DFT results

a free-standing (010) film of 6 cation layers cut from monoclinic (P21/c) Hf0.5Zr0.5O2, Hf and Zr in alternate planes, with 2 H2O taken up on each face per 27 Å² cell by r2SCAN+rVV10 (remark: not checked against measurements) → tensile (+) or compressive (−) surface stress along the cell's 5.11 Å axis 0.33 N/m, surface stress in the in-plane direction orthogonal to the 5.11 Å edge of the surface cell (positive values tensile) -1.81 N/m, magnitude of the surface shear stress along the 5.11 Å cell edge 0.75 N/m
O vacancy near the interface of orthorhombic Hf₀.₅Zr₀.₅O₂(100) on amorphous SiO₂, 2-coordinated site (all Si) in amorphous SiO₂, 2.1 Å away from interface 2 by DFT-HSE06 (remark: one site in one model; a metastable level; this method missed its lab check; includes rebonding) → vertical level above valence band of orthorhombic Hf0.5Zr0.5O2 (charge +1 to 0) 2.63 eV, lattice relaxation energy following the vertical +1 → 0 transition 2.07 eV, mass-weighted structural difference between the equilibrium geometries in charge states +1 and 0 3.2 amu^½ Å
gas-phase dissociative ionization e⁻ + MoOCl(OEt) → MoOCl + OEt⁺ (rearranged) + 2 e⁻ by ωB97M-V//ωB97X-D3(BJ) (remark: not checked against measurements) → thermodynamic threshold (T = 0 K) 10.35 eV
cyclo[C(CH2)CCHCHCH] adsorbed on Si-terminated ZrSi2(021) (axes c < a < b) by optB88-vdW//rev-vdW-DF2 (remark: the same calculation in rev-vdW-DF2 missed its lab check) → formation energy with CH₄(g) and H₂(g) as reference states 5.58 eV
isolated neutral Sc–Rh diatomic system, state: lowest found, energy reference: free atoms by scalar-relativistic MP2 (remark: not checked against measurements) → potential energy of interaction with the atoms 0.3 Å apart 6529.0 eV, potential energy of interaction with the atoms 0.35 Å apart 4381.3 eV, potential energy of interaction with the atoms 0.4 Å apart 3053.4 eV, potential energy of interaction with the atoms 0.45 Å apart 2198.5 eV, potential energy of interaction with the atoms 0.5 Å apart 1621.5 eV, potential energy of interaction with the atoms 0.6 Å apart 930.4 eV
amorphous In-Ga-Zn oxide (In:Ga:Zn = 4:1:1), Zn atom (bonded to 6 O at 2.05 to 2.40 Å), defect-free, quenched sample 2 by DFT-r2SCAN (remark: such values missed their lab check; a learned potential made the glass) → ⁶⁷Zn quadrupole coupling C_Q (eQV_zz/h) 13.9 MHz, ηQ 0.34
trigonal tellurium, Zn at an interstitial site, μi = μi(pure element) for every species by DFT-HSE06 (remark: an unsure finite-size correction; a lower state may be missing; not checked against measurements) → midgap formation energy 0.72 eV, defect charge state q (EF at midgap) 0.00 e, defect formation energy of the +2 charge state for EF at the valence band edge 0.01 eV, defect formation energy of the 0 charge state for EF at the valence band edge 0.72 eV
freestanding HfO₂ membrane with (001) faces and 6 cation layers, derived from the monoclinic P21/c polymorph, after replacement of 2 O with 2 NH per 26 Å² on each of the two surfaces by r2SCAN+rVV10 (remark: not checked against measurements; sensitive to the arrangement of H) → absolute vacuum-level difference between the two surfaces 0.00 eV, ionisation energy minus that of the adsorbate-free film (taken from the bulk valence band edge, mean of both sides) -1.95 eV
CaTiO₃ (perovskite, 8 f.u. cell, 1 Sc in place of Ti, 1 F in place of O), stress-free P1 cell, most stable ordering found, pseudocubic frame with a ≤ b ≤ c by PBEsol on r2SCAN+rVV10 geometries (remark: this method missed its lab check) → ε∞ along a 5.80, electronic dielectric constant ε∞ along b 5.85, high-frequency dielectric constant along c 5.60
periodic (101) heterostructure of rutile-structured TiO₂ and GeO₂, stacking: 1/1 cation planes, applied stress: none, space group: P21/c, reference axes: ideal rutile cell by DFT (LDA) (remark: the same calculation in r2SCAN+rVV10 missed its lab check; undoped rutile TiO2 comes out much too soft) → soft-mode frequency along the a axis 62 1/cm, soft-mode frequency ωs in the b direction 54 1/cm, polar soft-mode frequency ωSM along c 62 1/cm, soft-mode fraction of the ionic dielectric constant along a 0.87, soft-mode fraction of the ionic dielectric constant along b 0.87, soft-mode fraction of the ionic dielectric constant along c 0.26
β-Si3N4(0001) with 6.0 NH2 and 6.0 NH per nm², reaction N-Zr(NMe2)3* + NH3 → N-Zr(NH2)(NMe2)2* + HNMe2 (co-reactant's ligand exchange; following N-H* + Zr(NMe2)4 → N-Zr(NMe2)3* + HNMe2; the grafted Zr is bonded to one NH and one NH2 of the surface), 1.50 nm² cell by r2SCAN+rVV10 (remark: the saddle covers only part of the step) → d(Zr–N) at the TS (bond formed) 2.34 angstrom, distance between H and N at the transition state, the shorter of two bonds the reaction forms 1.22 angstrom, distance between H and N at the transition state, the longer of two bonds the reaction forms 1.80 angstrom, R(N-H) in the transition-state geometry, shorter of the two bonds broken 1.05 angstrom, R(N-H) in the transition-state geometry, longer of the two bonds broken 1.44 angstrom, TS bond length of the Zr–N bond that is cleaved 2.31 angstrom
polar orthorhombic (Pca21) HfO2 with In on 6.25% of the cation sites and Nb on 6.25% of the cation sites, stress-free, one quasi-random Hf28In2Nb2O64 cell, uniform polarization reversal with the polar and spacer layers swapping roles by r2SCAN+rVV10 (remark: this method missed its lab check; real films switch at far lower fields) → forward intrinsic coercive field (maximum-slope estimate from the switching path) 14.4 MV/cm, Ec (intrinsic, max. path slope, backward) 14.5 MV/cm
[Hf(C₆H₅O₂)(OH)(H₂O)₅]²⁺(aq), dodecahedral, singlet, ligand bound by 1 phenolic O and 1 phenolic OH, protonated at coordinated phenolic O; ligand, in any protonation state: catecholate by B3LYP-D4/C-PCM with no outer waters → bond length from Hf to the ligand's phenolic O 2.064 Å, bond length from Hf to the ligand's phenolic OH 2.333 Å, Hf–O distance to the hydroxido ligand 2.004 angstrom, d_min(Hf–OH2) 2.278 angstrom, largest Hf–Ow bond distance 2.363 angstrom
c-silicon, N at an interstitial site, charge state q = 0, spin S = 1/2, defect density 1×10²⁰ cm⁻³ by r2SCAN + T-matrix and Boltzmann transport (remark: this method missed its lab check; leaves out scattering by the defect's spin or reorientation) → κL (300 K, massless defect, IFC perturbation only) 104 W/(m·K)
(2×1)-reconstructed Si₀.₅Ge₀.₅(100) with each dimer atom capped by one H, reaction Si-H* + SiMe3(NMe2) → Si-SiMe3* + HNMe2 (SiMe3(NMe2) = (dimethylamino)trimethylsilane), 1.22 nm² surface unit cell, gas-phase pressure of 10 Pa by transition-state theory on HSE06-D3(BJ)//r2SCAN+rVV10 (remark: r2SCAN+rVV10 missed its lab check on sticking probabilities; one random arrangement of the alloy; with estimated vibrations) → lg(k/s⁻¹) for the reaction starting from the adsorbed state, 250 °C -1.3
C–H bond scission in adsorbed ethylcyclopentadienyl to give cyclo[C(CHCH₃)CHCHCHCH]* + H* on Ru(101̄1) by optB88-vdW//rev-vdW-DF2 (remark: not checked against measurements) → reaction energy E_rxn, non-interacting separate adsorbates -0.56 eV
isolated Rh adatom on Ti(0001) by transition-state theory on r2SCAN+rVV10 with PBEsol's prefactor (remark: this method missed its lab check on barriers) → single-path hopping rate in the most favorable direction at 25 °C 5.4e+08 s⁻¹, single-path hopping rate in the most favorable direction at 100 °C 3e+09 s⁻¹, single-path hopping rate in the most favorable direction at 250 °C 2e+10 s⁻¹, single-path hopping rate in the most favorable direction at 400 °C 6e+10 s⁻¹
cubic Sc-Ni compound Sc₂Ni (space group Fd3̄m), crystal structure from r2SCAN by LAK → average carrier speed at the Fermi level 1.39 ×10⁵ m/s
amorphous In-Zn oxide (In:Zn = 1:3), Zn atom (bonded to 4 O at 1.92 to 2.07 Å), defect-free, quenched sample 1 by LAK on r2SCAN geometries (remark: such values missed their lab check; a learned potential made the glass) → ⁶⁷Zn quadrupole coupling C_Q (eQV_zz/h) -20.4 MHz
amorphous In-Ga oxide (In:Ga = 1:1), In atom (neighbours O at 2.06, 2.11, 2.12, 2.28 and 2.37 Å; nearest metal In at 3.20 Å; 2.33 Å from the defect) at an O vacancy (charge +1; the missing O was bonded to 2 In and 1 Ga; nearest metals In at 2.1 Å, In at 2.3 Å, Ga at 3.3 Å, In at 3.4 Å and In at 3.6 Å) by LAK on r2SCAN geometries (remark: a learned potential made the glass; it may ionize in a larger cell; this form is never the stable one in HSE06) → s-projected atomic spin population (PAW sphere) 0.015 electrons, atomic p spin population (PAW sphere) 0.004 electrons, atomic d spin population ρd within the PAW radius 0.003 electrons
wurtzite GaN alloyed with Zn and Ti at 8.33% and 8.33% of the cation sites, respectively, (0001) film, biaxial strain ε = +2%, one quasi-random cation arrangement in a Ga₄₀Zn₄Ti₄N₄₈ cell by r2SCAN+rVV10 → effective coordination number of N 3.9, mean interatomic distance from N to its bonded neighbors 1.967 angstrom
gas-phase dissociative electron attachment e⁻ + SiMe2(NEtMe) → SiMe(NEtMe) + CH3⁻ by CCSD(T)//ωB97X-D3(BJ) (remark: not checked against measurements) → thermodynamic threshold (T = 0 K) 1.93 eV
amorphous InGaZnO₄ with a low mass density of 4.75 g cm⁻³, Zn atom (bonded to 4 O; 3.42 Å from the defect) at an O vacancy (charge 0; the missing O was bonded to 2 In and 1 Ga; nearest metals In at 1.7 Å, Ga at 1.7 Å, In at 1.8 Å, Zn at 3.4 Å and In at 3.8 Å) by HSE06 on r2SCAN geometries (remark: such values missed their lab check; a learned potential made the glass) → ⁶⁷Zn quadrupole coupling C_Q (eQV_zz/h) -28.3 MHz
isolated neutral B–Lu diatomic system, spin treatment: unrestricted, state: lowest found by scalar-relativistic r2SCAN → net number of unpaired spins at a separation of 0.45 Å 0.00, net number of unpaired spins at a separation of 0.5 Å 0.00, net number of unpaired spins at a separation of 0.6 Å 0.00, net number of unpaired spins at a separation of 0.7 Å 0.00, net number of unpaired spins at a separation of 0.8 Å 0.00, net number of unpaired spins at a separation of 0.9 Å 0.00
interstitial F at the coincidence interface of Al-terminated θ-CuAl2(001) with two sheets of graphene, one solute atom per 1.08 nm², matched at 3:20 surface cells, rotated by 15°, graphene strained by 3.5% and -0.4% by r2SCAN+rVV10 (remark: not checked against measurements; an idealized interface, with no sites tried inside the graphene) → energy to move a solute from an interstitial site in bulk CuAl₂ to the CuAl₂ fracture surface (negative if bound) -1.41 eV
N-for-O substitution in amorphous In-Ga oxide with 2 In to every 1 Ga, at an O site with original bond lengths of 1.92 and 1.94 Å (Ga–O) and 2.06 Å (In–O), EF at the CBM, relative to ½N₂ and ½O₂ by DFT-r2SCAN (remark: a learned potential made the glass; not checked against measurements, and a related check on crystals missed; one site in one model; in a larger cell the conduction band may take its electrons) → defect formation energy E^f[X^q] for q = -1 4.22 eV
the gas-phase dissociative ionization e⁻ + As(CF3)2 → As(CF3)⁺ (rearranged) + CF3 + 2 e⁻ by ωB97M-V//ωB97X-D3(BJ) (remark: not checked against measurements) → thermodynamic threshold (T = 0 K) 11.09 eV
NaCl-type GaN with 4.17% Zn and 4.17% Si substitution on the cation sublattice, cell and ions relaxed to zero stress, single Ga₄₄Zn₂Si₂N₄₈ SQS cell by HSE06 on r2SCAN+rVV10 geometries (remark: the same calculation in r2SCAN+rVV10 missed its lab check) → energy relative to the wurtzite phase 940.1 meV per formula unit
zinc-blende gallium arsenide (space group F4̄3m), pair made of a vacant Ga site and H at an interstitial site, charge -1, spin 1/2, about Cs symmetry, nucleus: As with 3 Ga at 2.43 to 2.46 Å, with the most spin, mean of 2 alike by r2SCAN on HSE06 geometries (remark: probably depends on the cell's size) → arsenic-75 quadrupolar coupling constant CQ 34.8 MHz, net spin within the atom's Voronoi cell 0.216 electrons
gaseous SiMe3(CF3), name: trimethyl(trifluoromethyl)silane by ωB97M-V without VV10//ωB97X-D3(BJ) (remark: not checked against measurements) → electronic contribution to the mean static polarizability 11.7 Å3
5-layer-thick WSe₂ film stacked AbA-CaC-AcA-CaC-AbA, bottom-up stacking notation, uppercase anions by optB86b-vdW (remark: not checked against measurements) → a (fixed at the monolayer value) 3.297 angstrom, binding energy per pair of adjacent layers 25.12 meV/Å², out-of-plane potential difference (top minus bottom, in vacuum) 0.0 mV, 2D sheet polarization normal to the plane (positive toward the top) 0.000 pC/m
cubic boron arsenide, Cr at an interstitial site by r2SCAN with HSE06 band edges (remark: a lower state may be missing) → zero-phonon energy for electron capture at a centre of charge +1 1.17 eV, relaxation energy for electron capture in charge state +1 0.08 eV, avg. phonon energy (e⁻ capture at q = +1) 49 meV, lower-bound estimate of the Huang–Rhys parameter S for electron trapping in charge state +1 1.7, classical activation energy for non-radiative electron capture by a centre of charge +1 3.51 eV, emission FWHM at 300 K for electron capture in charge state +1 0.18 eV